Simulation summary

HSE gives BeCd3Te3Se (space group R3m, #160) a cell volume per atom of 30.0 Å^3/atom.